Calculated properties

## reaction Al(hfac)(CH3)2* → Al(CH3)2* + hfac* on Rh(111), hfac: hexafluoroacetylacetonate
r2SCAN+rVV10//rev-vdW-DF2 results
remark: this method puts whole depositions too far uphill; a bond is so stretched that an adsorbate may be little more than its pieces; the slab's lower magnetic state isn't used
ΔE_rxn (species adsorbed separately): 1.03 eV

## clean GaN(10-10) surface, etch step *NH2 + *NH → *N + NH3(g) (NH3 forming from NH2 and a neighbouring NH; once the site has reacted with 3 HCl), 0.99 nm² slab model
rev-vdW-DF2//r2SCAN+rVV10 results
remark: not checked against measurements; may include halogens' moves to other cations; other bonds change too; the initial surface may have a lower form
reaction energy (to the separated products, at the best site found): 2.87 eV

## bare Ru(0001) surface, reaction SiH3(nBu) → C4H11Si* + H* (by C-H scission; SiH3(nBu) = butylsilane), slab cell with a surface area of 1.01 nm²
rev-vdW-DF2//r2SCAN+rVV10 results
remark: not checked against measurements; other bonds change too
reaction energy from the separated reactants to the adsorbed products: -2.44 eV

## clean a-HfO2, ligand transfer O* + PCl3 → O-PCl2* + Cl*, which hands Cl to a top Hf atom (originally bonded to 5 O), A = 1.19 nm² per surface cell
r2SCAN+rVV10 results
remark: not checked against measurements; one patch of a glass that a learned potential made
energy of the product relative to the separated reactants: -2.97 eV
product energy relative to the isolated reactants, at the most favourable site found: -3.57 eV

## Si(111) with one H on each top Si atom, etch step (*Si)3SiH + Br2(g) → (*Si)2SiHBr + *SiBr (Br2 breaking the Si-Si back bond), A = 1.15 nm² per surface cell
rev-vdW-DF2//r2SCAN+rVV10 results
remark: not checked against measurements; a ligand bridges two atoms, which the equation doesn't show; other bonds change too
energy of the product relative to the separated reactants: 0.21 eV

## elementary step NO* → N* + O* on the Ni-terminated (100) surface of δ-phase Ni2Si in the b < a < c axis setting
optB88-vdW//rev-vdW-DF2 results
remark: not checked against measurements
ΔE_rxn (species adsorbed separately): -1.48 eV

## reaction N2H4* + Cl* → NH2NH* + HCl* on the Ir(111) surface
rev-vdW-DF2 results
remark: not checked against measurements
ΔE_rxn (species adsorbed separately): 0.85 eV

## amorphous SiBCN with 8 at.% H (Si28B24N54C8H10 model), reaction B-C + HF → B-F + H-C of one molecule with one B-C bond, one bond picked for low TS energy, r = 1.59 Å, attacked B coordination: 2 N + 1 C, leaving C coordination: 3 B + 1 Si (99°, 116°, 126° to the bond)
PBE0-D3(BJ) on r2SCAN+rVV10 geometries results
remark: the same calculation in r2SCAN+rVV10 missed its lab check on reaction energies; the glass is a bond-switching model; this glass's gap and easiest reactions may be those of defects
energy of the product minus that of the free molecule plus the empty glass: -2.00 eV

## reaction Al(iPr-amd)(CH3)* → Al(iPr-amd)* + CH3* on Cu(111), iPr-amd: N,N'-diisopropylacetamidinate
RPBE//rev-vdW-DF2 results
remark: this method puts whole depositions too far uphill
ΔE_rxn (species adsorbed separately): 0.42 eV

## amorphous SiO_x (x = 1.5) in a supercell of composition Si44O66, reaction Si-O + H2O → Si-OH + H-O of one molecule with one Si-O bond, at a typical Si–O–Si linkage of 156°, breaking bond 1.6 Å, target Si bonded to 4 O, leaving O to 2 Si
rev-vdW-DF2 on r2SCAN+rVV10 geometries results
remark: the same calculation in r2SCAN+rVV10 missed its lab check on reaction energies; the glass is a bond-switching model; the attacked bond doesn't fully break
energy of the product minus that of the free molecule plus the empty glass: 0.45 eV

## *CH4 → *CH3 + *H on Mo5Si3(110) (Si-terminated)
rev-vdW-DF2 results
remark: not checked against measurements
ΔE_rxn (species adsorbed separately): -0.29 eV

## otherwise uncovered Si0.5Ge0.5(001)-2×1, commensurate with the silicon lattice at −2.0% strain, reaction Cl* + H* → HCl(g) (recombinative desorption) at the two atoms of one dimer (Si-Cl and Si-H), lateral cell area of 2.36 nm²
rev-vdW-DF2//r2SCAN+rVV10 results
remark: not checked against measurements; one random arrangement of the alloy
reaction energy ΔE_r to the isolated products: 2.52 eV

## bare TiN(100), reaction [C6H6N]* + Ru(dmbd)(CO)3 → [C6H6N]Ru(dmbd)(CO)2* + CO (Ru(dmbd)(CO)3 = tricarbonyl(2,3-dimethylbutadiene)ruthenium) at a full inhibitor layer of aniline (bound by aniline → C6H6N* + ½ H2; 4.5 per nm²), less one molecule per cell,, 1.78 nm² cell
optB88-vdW//r2SCAN+rVV10 results
remark: not checked against measurements
reaction energy from the separated reactants to the adsorbed products: 0.60 eV
reaction energy between isolated reactants and isolated products: 0.76 eV

## hydroxylated monoclinic ZrO2 (-111) slab, 4.5 bridging OH per nm², etch step *Zr + *OH + HCl(g) + H2O(g) → *Zr-Cl + H2O(g) + H2O(g) (HCl turning OH into H2O, with H2O as the proton's relay), A = 1.33 nm² per surface cell
HSE06-D3(BJ)//r2SCAN+rVV10 results
remark: not checked against measurements
ΔE (separated reactants → separated products): -0.53 eV
most favorable ΔE_r among the sites examined, with reactants and products both at infinite separation: -0.79 eV
reaction energy before product desorption, relative to the separated reactants: -2.76 eV

## the reaction CH2NH2* → CH2* + NH2* on Si/Ti-terminated C54-TiSi2(131) (axes a < b < c)
rev-vdW-DF2 results
remark: not checked against measurements
ΔE_rxn (species adsorbed separately): -0.75 eV

## reaction C2H5* + O* → C2H4* + OH* on the Co(0001) surface
RPBE//rev-vdW-DF2 results
remark: not checked against measurements
ΔE_rxn (species adsorbed separately): 0.00 eV

## Ge(100)-(2×1):H with one H per dimer atom, reaction Ge-H* + PCl3 → Ge-Cl* + PHCl2, slab cell with a surface area of 1.28 nm²
r2SCAN+rVV10 results
remark: not checked against measurements
reaction energy from the separated reactants to the adsorbed products: -0.75 eV
reaction energy between isolated reactants and isolated products: -0.44 eV
product desorption energy: 0.31 eV

## *CH2C(CH2)NH → *CH2C(CH2)N + *H on CoSi2(111) (Si-terminated)
optB88-vdW//rev-vdW-DF2 results
remark: not checked against measurements
ΔE_rxn (species adsorbed separately): 0.11 eV

## step in which adsorbed NH3 and adsorbed F react to give adsorbed NH2 and adsorbed HF on Al/Co-terminated CoAl(110)
rev-vdW-DF2 results
remark: not checked against measurements
ΔE_rxn (species adsorbed separately): 0.94 eV

## GeO2 (amorphous), reaction Ge-O + H2O → Ge-OH + H-O of one molecule with one Ge-O bond, min. found across such bonds
r2SCAN+rVV10 results
remark: this method missed its lab check on reaction energies; a learned potential made the glass
energy of the product minus that of the free molecule plus the empty glass: -0.90 eV

## Al-to-Ti transfer of CH3CH(CH2)CH3 on Al-terminated Al3Ti(110) (Al(CH3CH(CH2)CH3)3I* + TiI3* → Al(CH3CH(CH2)CH3)2I* + Ti(CH3CH(CH2)CH3)I3*)
RPBE//rev-vdW-DF2 results
remark: this method puts whole depositions too far uphill
ΔE_rxn (species adsorbed separately): 0.23 eV

## formation of CH3NCCH* and H* from adsorbed CH3NCCH2 on (010)-oriented ScSi with Sc/Si surface termination (Miller indices for c < a < b)
r2SCAN+rVV10//rev-vdW-DF2 results
remark: not checked against measurements
ΔE_rxn (species adsorbed separately): -0.17 eV

## bare W(110) surface, reaction HfI4 → HfI4* (between the inhibitors) at a full inhibitor layer of bis(dimethylamino)dimethylsilane (bound by SiMe2(NMe2)2 → SiC4H12N* + C2H6N*; 1.3 per nm²), slab cell with a surface area of 1.48 nm²
r2SCAN+rVV10 results
remark: not checked against measurements; the inhibitors move aside, over an unknown barrier
reaction energy from the separated reactants to the adsorbed products: -1.89 eV

## the reaction Ni(CH2CHCH2)(Cp)* + H* → Ni(CH2CHCH2)* + CpH* on Al/Ni-terminated NiAl(110)
optB88-vdW//rev-vdW-DF2 results
remark: this method puts whole depositions too far uphill
ΔE_rxn (species adsorbed separately): -0.47 eV

## Ir(CH2CHCH2)(CO)2 dissociation into Ir(CH2CHCH2)(CO) and CO on the Si-terminated (011) surface of IrSi (lattice axes b < a < c)
optB88-vdW//rev-vdW-DF2 results
remark: this method puts whole depositions too far uphill
ΔE_rxn (species adsorbed separately): -0.25 eV

## the reaction SiBrCl* → SiCl* + Br* on Si-terminated HfSi(210) (axes b < c < a)
r2SCAN+rVV10//rev-vdW-DF2 results
remark: not checked against measurements
ΔE_rxn (species adsorbed separately): -0.25 eV

## surface reaction CCO_ads → C2_ads + O_ads on single-crystal Ni(111)
rev-vdW-DF2 results
remark: not checked against measurements
ΔE_rxn (species adsorbed separately): 0.54 eV

## elementary step SiI2CH3* + * → CH3* + SiI2* on tetragonal MoSi2(112) with Si termination
r2SCAN+rVV10//rev-vdW-DF2 results
remark: not checked against measurements; a pose with a barely broken bond is lower
ΔE_rxn (species adsorbed separately): -0.24 eV

## the reaction RhCl3* → RhCl2* + Cl* on Al/Rh-terminated RhAl(110)
rev-vdW-DF2 results
remark: this method puts whole depositions too far uphill
ΔE_rxn (species adsorbed separately): -0.93 eV

## surface reaction HCHO_ads → HCO_ads + H_ads on single-crystal Mo(111)
rev-vdW-DF2 results
remark: not checked against measurements
ΔE_rxn (species adsorbed separately): 0.05 eV

## amorphous TiO2 surface with an OH density of 4.1 nm⁻², reaction Ru(tmm)(CO)3 → Ru(tmm)(CO)2* + CO (Ru(tmm)(CO)3 = tricarbonyl(trimethylenemethane)ruthenium) at a full inhibitor layer of trimethoxy(propyl)silane (bound by Si(nPr)(OMe)3 + H* → SiC5H13O2* + CH4O; 2.0 per nm²), less one molecule per cell,, slab cell with a surface area of 1.46 nm²
optB88-vdW//r2SCAN+rVV10 results
remark: not checked against measurements; one patch of a glass that a learned potential made
reaction energy from the separated reactants to the adsorbed products: 0.61 eV
reaction energy between isolated reactants and isolated products: 0.93 eV

## CHCHC dissociation into CHC and CH on the Si-terminated (011) surface of PtSi (lattice axes b < a < c)
rev-vdW-DF2 results
remark: not checked against measurements; the surface itself rearranges
ΔE_rxn (species adsorbed separately): 0.74 eV